Computed values

Formula	Space group	System	Functional	Remark	Result
Ti3Co2(110)	P4/mmm	6.2 Å thin film	PET-OMat-S (machine-learned potential)	-	surface energy 1.68 J/m²
Au3SbBi2	-	slab cut parallel to the (100) plane, approximately 14 Å in thickness, {11-20}-oriented in the parent hexagonal frame, lead in place of the outermost bismuth	PBEsol	-	average nearest-neighbor distance 2.835 Å; distance between the outermost atomic planes 11.32 Å; shortest interatomic distance between a substituted site and the remainder of the film 2.958 Å
NbSn(001)	Cmcm	4.4 Å thin film	r2SCAN	-	average nearest-neighbor distance 2.607 Å; slab thickness d between the centres of the outermost atoms 2.138 Å; minimum interatomic distance 2.340 Å
Mg2Pb3S3Se2	C2/m	Br at the S position (BrS) (next to 3 Mg and 3 Pb), on 1 of 9 sublattice sites	LAK	doubtful: it includes the strain energy of another functional's geometry	ΔE_sub 0.70 eV
Sr3CaSn2O8	Amm2	-	SevenNet-l3i5 (machine-learned potential)	-	frequency of the highest optical mode at Γ in the computed cell 749.7 cm-1
Fe3Al4(100)	I4/mmm	7.4 Å thin film	PBEsol	-	DOS near E_F (about ±0.2 eV) 0.806 states/eV per atom; spin polarisation near the Fermi level -29.19 %; maximum spin magnetic moment on a single atom 2.532 μ_B
Sc2Se3	R-3m	-	LDA	-	m_h* (harmonic average over directions) 0.690 m0
Sc6ZnBi2(10-10)	P-62m	20.2 Å thin film	r2SCAN	-	average nearest-neighbor distance 2.900 Å; slab thickness d between the centres of the outermost atoms 18.25 Å; minimum interatomic distance 2.730 Å
CrTiZrN3	I4mm	O at the N position (ON) (next to 4 Cr, 1 Ti and 1 Zr), on 1 of 15 sublattice sites	r2SCAN	-	DOS near E_F (about ±0.4 eV) 0.366 states/eV per atom; spin polarisation near the Fermi level -2.92 %; net spin magnetisation per cell 12.4 μ_B; maximum spin magnetic moment on a single atom 2.944 μ_B
LaCu3S3	R-3	N substituting for S, 1 in 12	N12	doubtful: it includes the strain energy of another functional's geometry	ΔE_sub 3.03 eV
NbRu2Ni	P4/mmm	Ta substituting for Nb, 1 in 8	HSE06	-	DOS near E_F (about ±0.4 eV) 0.560 states/eV per atom
Rb2Pt3S4	Fmmm	Bi substituting for S, 1 in 16	AM05	-	net spin magnetisation per cell 0.916 μ_B; maximum spin magnetic moment on a single atom 0.141 μ_B
AgHg2InS4	Cm	(010) surface, 10.3 Å film	r2SCAN	-	surface energy 0.26 J/m²
Mg2Zn3SSe4	Cm	-	PBEsol	-	aggregate shear-wave velocity V_S 2.285 km/s; θ_D from the mean sound velocity 267.9 K
MnNiCu2	I-4m2	neutral Ni on the Mn site (NiMn), supercell size: 32 atoms	PBEsol	-	mean outward relaxation of the nearest neighbours around the defect -0.023 Å; maximum atomic displacement in the host lattice 0.029 Å
MgMn2P2O8F2	P1	neutral P vacancy defect (VP) (site 2 of 2), supercell size: 30 atoms	B1WC	doubtful	calculated largest gap near E_F 1.620 eV; calculated highest occupied to lowest unoccupied eigenvalue gap 1.620 eV; net spin magnetisation per cell 13 μ_B; maximum spin magnetic moment on a single atom 3.789 μ_B
Cr2As	P4/nmm	(100) surface, 10.5 Å film	r2SCAN	-	net magnetic moment μ 1.67 μB per atom
ZnTa2N4	I41/amd	Cu substituting for Zn, 1 in 4	r²SCAN+D3(BJ)-ATM	-	ΔE_sub 2.29 eV
Zr2Ti2CrN5	R3m	neutral Zr on the Cr site (ZrCr), 40-atom supercell, elemental reference states	r²SCAN+rVV10	-	formation enthalpy -1.95 eV
LaPtSi2	Cmcm	-	r2SCAN	-	incompressibility 124 GPa
Pd2Ni6N	-	slab cut parallel to the (111) plane, ~8 Å thick, indexed on the ordered crystal's axes, outermost Ni replaced by Cu	rVV10	-	net magnetic moment μ 0.10 μB per atom
Ti4AlSb	-	slab cut parallel to the (110) plane, around 10 Å in thickness, indices relative to the ordered structure's axes	r2SCAN	-	DOS near E_F (about ±0.2 eV) 1.175 states/eV per atom
NiIn3	P42/mnm	-	SevenNet-0 (machine-learned potential)	-	Voigt–Reuss–Hill shear modulus 10.13 GPa; VRH Young's modulus 28.98 GPa; second-order elastic constant C11 86.06 GPa; second-order elastic constant C12 69.94 GPa; second-order elastic constant C13 61.43 GPa; second-order elastic constant C33 73.58 GPa
Ta2Ti	P63/mmc	-	PBEsol+DMFT	-	calculated VBM–CBM gap 0.00 eV
AuSn3Sb(001)	P2_1/c	12.0 Å thin film	WC	-	DOS near E_F (about ±0.2 eV) 0.436 states/eV per atom
InAu2Sb	Pm	neutral Au vacancy (next to 2 Au, 4 In and 2 Sb), 32-atom cell, from the pure elements	PET-MAD-S 1.6 (machine-learned potential)	doubtful: it relaxed to a cell whose proportions differ from the given one's by over 8%	formation enthalpy 0.40 eV
BaHgSnS4	Ama2	neutral interstitial Hg (Hg_i), 28-atom supercell, elemental reference states	HSE06	doubtful: it includes the strain energy of another functional's geometry	formation enthalpy 0.80 eV
Fe7GaAl4(10-10)	P-3m1	3.5 Å thin film	PBEsol+SOC	-	net magnetic moment μ 1.29 μB per atom
Sr2MgRhO6	R-3	S substituting for O, 1 in 18	r2SCAN	not the ground state	ΔE_sub 2.85 eV
La5RuSn2	Pbam	-	HSE06	doubtful: it includes the strain energy of another functional's geometry	formation energy from the elements -0.72 eV per atom
Ir3Zn2	R-3m	-	PBEsol	-	lowest optical-branch frequency at the BZ center (negative for an imaginary mode) 44.84 cm-1
TiIrP	P-62m	(10-10) surface, 16.1 Å film	HSE06	-	work function Φ 4.15 eV